Na2HOBr in P21/m | PBEsol | E_f -1.49 eV/atom
TlIn₃H₄Te₄ in P1 | r2SCAN+D3(BJ) | E_f -0.23 eV/atom
Y4Hf3ZrSb4 in C2/m | SevenNet-0 (machine-learned potential) | E_f -0.78 eV/atom
TaGeP in P4/nmm | revTPSS (remark: doubtful: it includes the strain energy of another functional's geometry) | E_f -0.53 eV/atom
Ag2SnGeTe4 in Fmm2 | r²SCAN | E_f -0.09 eV/atom
Tl₄As₃Bi in P4̄3m | HSE06 (remark: doubtful: it includes the strain energy of another functional's geometry) | E_f 0.11 eV/atom
LiNbOsPb in F-43m | RPA@r2SCAN | E_f -0.05 eV/atom
Hf₂ZrNbN₄ in Pmmm | r2SCAN+D3(BJ) | E_f -1.78 eV/atom
RuRh₃Au₄ in C222 | PET-OMat-S (machine-learned potential) | E_f 0.23 eV/atom
NaPS in P2₁/m | WC (remark: doubtful: it includes the strain energy of another functional's geometry) | E_f -0.57 eV/atom
BeCd₄S₅ in I4̄m2 | PBEsol | E_f -0.68 eV/atom
NaLi₂Sb in Fm3̄m | PET-OMat-S (machine-learned potential) | E_f -0.58 eV/atom
CaYCuS₃ in C2/m | r²SCAN | E_f -1.86 eV/atom
Na₂TlBiI₄Br₂ in P1 | PET-OMat-S (machine-learned potential) | E_f -1.04 eV/atom
Zr₄NiPd in I422 | r²SCAN | E_f -0.39 eV/atom
BaAl₂Ge₂O₈ in P3̄ | r²SCAN | E_f -2.68 eV/atom